Relaxed structures from a DFT study of a Si dangling bond (backed by two C and one O) near the interface of SiO2 on 3C-SiC(001)

They can include metastable forms and reference structures, such as a clean host or a free molecule. Learned potentials proposed many of the starting structures, and made any amorphous part.

A reaction's end (C78H5O73Si115, charge +1), relaxed in HSE06:
271
Lattice="11.1075 0 0 0 11.1075 0 -0.1106 0.0159 25.7535" pbc="T T T"
O 3.434 0.27 0.016
O 10.157 1.257 0.008
O 9.457 7.997 0.039
O 4.938 9.2 0.039
O 0.623 10.061 0.017
Si 0.562 4.376 0.501
Si 3.498 5.716 0.505
Si 7.891 4.885 0.582
Si 5.769 7.933 0.615
Si 8.596 9.253 0.61
Si 2.707 1.563 0.679
Si 10.978 0.111 0.835
Si 6.662 1.007 0.77
Si 9.377 2.441 0.837
Si 5.151 3.363 0.84
Si 10.225 6.852 0.846
Si 1.481 8.875 0.764
Si 4.186 10.296 0.914
C 2.061 5.066 1.571
C 4.6 6.844 1.621
C 6.465 4.302 1.749
C 7.192 8.572 1.686
C 1.26 0.944 1.775
C 3.814 2.529 1.833
C 10.638 3.433 1.78
C 8.916 5.939 1.784
C 0.398 7.763 1.817
C 9.695 10.267 1.791
C 5.496 0.052 1.891
C 8.034 1.687 1.866
C 2.862 9.452 1.88
Si 2.91 3.845 2.799
Si 5.521 5.591 2.769
Si 1.263 6.405 2.78
Si 8.025 7.256 2.805
Si 3.747 8.1 2.819
Si 8.869 0.412 2.909
Si 0.408 2.198 2.868
Si 7.241 3.021 2.906
Si 9.781 4.697 2.882
Si 10.591 9.004 2.892
Si 6.37 9.84 2.864
Si 2.059 10.75 2.926
Si 4.647 1.304 2.958
C 10.203 1.306 3.939
C 4.216 4.729 3.874
C 11.078 5.575 3.917
C 6.757 6.437 3.918
C 2.507 7.244 3.922
C 9.308 8.116 3.93
C 5.055 8.965 3.913
C 3.349 0.46 4.011
C 5.936 2.18 3.991
C 1.665 3.035 3.962
C 8.509 3.866 3.986
C 0.766 9.871 3.97
C 7.616 10.672 3.996
Si 11.037 0.038 5.045
Si 9.355 2.58 5.042
Si 5.06 3.465 5.018
Si 0.805 4.306 5.029
Si 7.627 5.16 5.019
Si 3.366 5.988 5.001
Si 10.195 6.849 5.003
Si 5.908 7.704 5.013
Si 1.643 8.554 5.005
Si 8.474 9.395 5.042
Si 4.209 10.254 5.029
Si 6.774 0.871 5.052
Si 2.502 1.753 5.057
C 5.485 0.011 6.129
C 1.215 0.893 6.133
C 8.065 1.725 6.123
C 3.787 2.607 6.128
C 10.633 3.447 6.128
C 6.343 4.311 6.11
C 2.084 5.154 6.115
C 8.914 6.007 6.112
C 4.63 6.852 6.106
C 0.361 7.71 6.099
C 7.187 8.549 6.124
C 2.919 9.411 6.112
C 9.759 10.269 6.116
Si 8.914 0.442 7.194
Si 4.636 1.309 7.198
Si 0.369 2.167 7.216
Si 7.204 3.017 7.181
Si 2.927 3.879 7.204
Si 9.767 4.726 7.199
Si 5.484 5.581 7.189
Si 1.218 6.435 7.186
Si 8.055 7.282 7.2
Si 3.77 8.131 7.19
Si 10.621 8.995 7.186
Si 6.346 9.837 7.204
Si 2.065 10.708 7.198
C 3.343 0.466 8.297
C 10.189 1.295 8.288
C 5.931 2.161 8.277
C 1.648 3.035 8.309
C 8.484 3.859 8.283
C 4.205 4.734 8.287
C 11.049 5.59 8.295
C 6.765 6.419 8.286
C 2.48 7.297 8.283
C 9.345 8.148 8.282
C 5.051 8.985 8.29
C 0.779 9.858 8.286
C 7.644 10.693 8.283
Si 6.803 0.873 9.342
Si 5.072 3.448 9.345
Si 11.03 0.023 9.384
Si 2.493 1.758 9.389
Si 9.34 2.569 9.36
Si 0.788 4.313 9.389
Si 7.624 5.136 9.352
Si 3.326 6.014 9.352
Si 10.195 6.881 9.368
Si 5.91 7.698 9.359
Si 1.619 8.58 9.366
Si 8.51 9.429 9.374
Si 4.191 10.276 9.355
C 5.517 0.018 10.399
C 8.909 5.996 10.422
C 4.594 6.847 10.446
C 7.228 8.543 10.419
C 1.178 0.909 10.464
C 8.088 1.697 10.466
C 3.81 2.635 10.468
C 10.6 3.43 10.459
C 6.351 4.263 10.457
C 2.058 5.207 10.486
C 0.338 7.764 10.486
C 2.885 9.44 10.452
C 9.772 10.281 10.526
Si 6.37 9.827 11.445
Si 4.676 1.288 11.46
Si 7.24 2.957 11.519
Si 2.928 3.942 11.548
Si 9.738 4.716 11.495
Si 5.473 5.568 11.484
Si 8.088 7.269 11.5
Si 3.727 8.141 11.512
Si 2.028 10.749 11.523
Si 8.929 0.45 11.634
Si 0.34 2.182 11.579
Si 1.155 6.492 11.571
Si 10.623 9.019 11.654
C 3.379 0.484 12.494
C 6.739 6.445 12.522
C 5.063 8.997 12.49
C 6.041 2.024 12.648
C 1.684 3.052 12.58
C 8.436 3.867 12.615
C 10.988 5.556 12.586
C 7.629 10.602 12.605
C 4.274 4.691 12.691
C 2.364 7.44 12.667
C 9.355 8.047 12.716
C 10.152 1.375 12.824
C 0.757 10.001 12.759
H 2.824 6.703 13.325
Si 5.075 3.241 13.527
Si 5.971 7.799 13.531
Si 4.205 10.287 13.494
Si 2.632 1.798 13.561
Si 0.796 4.311 13.624
Si 7.506 5.141 13.556
Si 6.645 0.565 13.726
Si 8.38 9.281 13.722
Si 9.414 2.833 13.839
Si 9.969 6.577 13.77
Si 1.782 8.851 13.78
Si 0.157 0.306 13.942
O 3.878 2.533 14.379
O 6.077 4.458 14.425
Si 4.588 5.488 14.383
O 8.613 5.885 14.442
O 7.098 8.529 14.434
O 3.123 9.54 14.4
O 5.311 11.021 14.388
O 1.528 1.062 14.459
O 10.732 3.555 14.451
H 1.756 4.965 14.508
O 4.962 7.027 14.546
H 9.225 9.787 14.79
O 7.508 0.61 15.079
O 10.844 6.54 15.12
O 8.479 2.825 15.19
O 0.98 8.669 15.16
O 10.632 0.102 15.439
O 3.805 5.126 15.697
Si 0.574 7.465 16.128
Si 7.881 1.692 16.205
O 1.888 6.72 16.667
Si 10.551 0.75 16.935
H 6.079 9.553 16.884
O 0.222 2.159 17.004
O 1.955 4.14 17.049
Si 2.841 5.464 16.97
O 6.577 2.089 17.05
O 8.989 1.096 17.184
O 10.743 7.993 17.283
O 6.058 9.532 17.841
Si 1.134 3.089 17.94
O 5.755 4.272 18.033
O -0.076 10.864 18.109
O 6.118 6.895 18.227
O 3.72 5.814 18.268
O 8.342 8.258 18.279
Si 6.11 2.756 18.457
O 2.19 2.077 18.614
Si 9.843 7.8 18.601
Si 6.77 8.323 18.638
Si 5.268 5.636 18.744
O 0.257 3.98 18.962
O 9.811 6.219 18.952
O 4.815 2.018 19.128
O 7.397 2.78 19.432
Si 10.605 10.435 19.622
O 10.52 8.804 19.694
Si 3.316 2.169 19.761
Si 10.518 5.052 19.823
O 9.111 10.974 19.886
O 6.572 8.595 20.221
O 5.487 5.478 20.323
O 3.181 3.639 20.387
O 9.41 4.163 20.58
O 0.469 0.042 20.698
Si 8.157 3.169 20.812
O 0.377 5.914 20.785
O 6.684 0.015 20.904
O 2.869 1.153 20.934
O 2.061 8.201 20.869
O 4.354 9.662 21.08
Si 8.27 0.249 21.202
Si 5.956 9.698 21.239
O 8.59 1.796 21.543
O 2.881 5.888 21.487
Si 1.538 6.774 21.475
Si 1.603 0.527 21.754
O 7.127 3.925 21.768
Si 3.187 4.358 21.826
Si 5.915 4.963 21.793
Si 3.048 9.096 21.837
O 8.736 10.364 22.415
O 4.654 4.216 22.465
O 2.193 10.316 22.456
O 6.347 6.227 22.648
O 2.078 3.816 22.834
O 6.359 9.424 22.79
O 1.014 1.521 22.916
O 1.13 7.039 23.028
O 3.485 8.156 23.08
O 8.241 7.788 23.361
Si 7.882 9.371 23.374
Si 1.436 2.784 23.871
Si 7.14 6.736 23.93
Si 2.39 7.384 23.986
O 2.957 6.1 24.738
O 0.376 3.568 24.823
O 7.726 5.587 24.87
O 6.084 7.373 24.948
O 8.063 9.87 24.903
O 2.453 2.386 25.048
O 2.005 8.275 25.223
H 7.055 0.239 25.434
O 5.761 2.226 25.734
O 8.497 3.56 25.73
O 4.331 4.516 25.74
O 10.873 5.768 25.709
